compound, symmetry, system, theory, remark, result
CoRhTa₄, P4/mcc, -, PET-OMat-S (machine-learned potential), -, formation energy from the elements -0.3 eV per atom
VS, P-6m2, "neutral H interstitial, 36-atom cell, S-rich", GGA-PBEsol, -, energy of formation 0.4 eV
Sc5S7, C2/m, -, MGGAC, -, "near-Fermi-level density of states (DOS, window half-width ≈ 0.4 eV) 0.234 states/eV per atom"
HfZrGe2, Pmc21, "(010) surface, 16.0 Å film", PET-OMat-S (machine-learned potential), -, surface energy 1.9 J/m²
Hg₅SSeTe₃, Cm, "neutral missing Hg atom (next to 4 Te), 30-atom cell", r²SCAN, "doubtful: the moment doesn't fit the electron count, so bands are partly filled on this k-mesh", total spin moment per cell 0.658 Bohr magnetons; maximum site-projected spin moment 0.050 Bohr magnetons
CuAg₂SbTe₄, I4̄2m, -, r²SCAN+rVV10, -, "near-Fermi-level density of states (DOS, window half-width ≈ 0.4 eV) 0.402 states/eV per atom"
Ga₈AsSb₇, P2, "neutral antisite As on the Ga sublattice (site 2 of 4), 32-atom cell, from the pure elements", PET-OMAD-S+D3(BJ) (machine-learned potential), -, energy of formation 1.2 eV
AlCu₂Ag (100) surface, Pmmn, 12.9 Å film, HSE06, -, "near-Fermi-level density of states (DOS, window half-width ≈ 0.2 eV) 0.311 states/eV per atom"
Zn₃Cd₂S₃Se₂, Imm2, "neutral missing Se atom (next to 4 Zn), 30-atom cell", PBEsol+D3, -, calculated largest gap near EF 1.502 eV; calculated E_gap (HOMO-LUMO) 1.502 eV
CoScC₂, -, "(100) slab, about 12 Å thick, with Ni for the outermost Co", GGA-PBEsol, -, work function Φ 3.8 eV
PdRb₂O₂ (010) surface, Immm, 12.3 Å film, MS0, doubtful: it includes the strain energy of another functional's geometry, surface energy 0.8 J/m²
AuCo₂Sc₅, Fmmm, "Ni incorporated on the Au sublattice, 1 in 4", r²SCAN+rVV10, -, "near-Fermi-level density of states (DOS, window half-width ≈ 0.4 eV) 0.933 states/eV per atom"